DFT results

gaseous ZrI, name: zirconium monoiodide; PBE0-D3(BJ)//ωB97X-D3(BJ) (remark: the doublet is spin-contaminated, so the true gap may differ much; a ground state's spin is unsure); electronic energy of the doublet relative to the quartet 0.28 eV
low quartz (silicon dioxide), (C_Si–Na_i) defect complex, charge +1; r2SCAN meta-GGA (remark: such values missed their lab check); initial-state O 1s binding-energy shift from the perfect crystal (one atom 1.2 Å from the defect's centre) 1.68 eV; initial-state O 1s binding-energy shift from the perfect crystal (one atom 1.3 Å from the defect's centre) 1.69 eV; initial-state O 1s binding-energy shift from the perfect crystal (one atom 2.2 Å from the defect's centre) 1.51 eV; initial-state O 1s binding-energy shift from the perfect crystal (one atom 2.6 Å from the defect's centre) 1.49 eV; initial-state Si 2p binding-energy shift from the perfect crystal (one atom 2.6 Å from the defect's centre) 1.34 eV; initial-state Si 2p binding-energy shift from the perfect crystal (one atom 2.9 Å from the defect's centre) 1.14 eV
Ru(0001), with a quarter layer of O in hcp hollows (2×2), Pt atom (in C8H13Pt; bonded to 7 C, and to 2 Ru of the surface) of the adsorbed product of the step Pt(MeCp)Me3 → Pt(MeCp)Me2* + Me*, coverage 0.99 per nm²; r2SCAN ΔSCF on r2SCAN+rVV10 geometries (remark: its lab check passed, but had no case like this; its calibration, in a metal, may not carry over; the product may have lower forms; less sure for a transition metal in a compound); core-level Pt 4f7/2 binding energy (from the Fermi level, calibrated to one measured line) 72.72 eV
α-PbO2-type TiO2 with 4 F for O and 1 Ti vacancy in 16 formula units, lowest arrangement found, stress-free; DFT-LDA (remark: the same calculation in r2SCAN+rVV10 missed its lab check; these methods wrongly put other TiO2 phases below rutile; the α-PbO2-type cell's phonons weren't tested); energy relative to the rutile phase -24.6 meV per formula unit
the gas-phase oxidative addition Ru(C2H5)Cp(CO) + CH3CH2I → Ru(C2H5)2CpI(CO); ωB97X-D3(BJ); Hirshfeld charge on the Ru in the first reactant 0.29 e; C-I distance (reacting bond in the second reactant) 2.13 Å; C-I Mayer bond order (reacting bond in the second reactant) 1.03; Hirshfeld charge on the C at the reaction site in the second reactant -0.08 e
amorphous In-Ga-Zn oxide (In:Ga:Zn = 5:1:6), O atom (bonded to 3 In; 2.93 Å from the defect) at interstitial H (charge -1; as H on metal; nearest metals In at 1.9 Å, Zn at 1.9 Å, Zn at 3.0 Å, In at 3.1 Å and In at 3.3 Å); LAK on r2SCAN geometries (remark: such values missed their lab check; a learned potential made the glass; usually not the lowest form at this charge); quadrupole coupling C_Q of ¹⁷O 1.87 MHz
Si2H6 adsorbed on Si-terminated TaSi2(10-12); optB88-vdW//rev-vdW-DF2 (remark: the same calculation in rev-vdW-DF2 missed its lab check; an adsorbate has partly split); adsorption energy (negative if bound) -1.17 eV; formation energy (against SiH4(g) and H2(g)) -1.04 eV
reaction RhI2(g) → RhI(g) + I(g); B2GP-PLYP-D3(BJ)//ωB97X-D3(BJ) (remark: not checked against measurements; a ground state's spin is unsure); bond dissociation energy at 0 K 1.85 eV
orthorhombic Rh2Si (rhodium silicide) in Pnma, #62, (101) surface, outer planes as cut: Rh/Rh/Rh/Si at depths of 0.0/0.2/0.4/0.7 Å, number 1 by rising energy of 2 such terminations, which differ deeper down, axes: 5.5 × 3.9 × 7.4 Å; rev-vdW-DF2 (remark: not checked against measurements); work function 4.8 eV
a 4-atom Mo cluster on Ti(0001), lowest flat-lying form; DFT (PBEsol) (remark: the program warned about an electronic state; the slab's magnetism may be an artefact); shortest Mo-Mo distance within the cluster 2.47 Å; shortest distance to a surface Ti atom 2.44 Å; net Hirshfeld spin moment on the cluster 0.0 μB; adhesion energy against the free cluster frozen in this shape (positive if bound) 14.36 eV
substitutional Si on the W site in amorphous W4N, mean over sites; PBEsol on r2SCAN geometries (remark: not checked against measurements; a learned potential made the glass; sites were chosen for an easy hop of the host's atom); binding energy to a neighbouring W vacancy (positive if they attract) 0.08 eV; barrier to hop into a neighbouring W vacancy 0.46 eV; activation energy of the vacancy hop relative to W's own (barrier difference less binding) -0.29 eV
tungsten disilicide, surface step with line direction [1-11] on the (110) plane, C11b structure, unreconstructed, one layer high, from the vicinal (3 2 -1) surface with terraces 9.8 Å wide, third lowest-energy edge termination in PBEsol at midway chemical potentials, whose least coordinated atom is W with 5 neighbours, with 1 fewer Si atom per period than the crystal and its terraces would have; DFT (PBEsol); lowering of the step energy by relaxation (per period) 215 meV; number of missing neighbours per period (within 3.13 Å, beyond the terraces') 4; step period 4.52 Å; step height 2.27 Å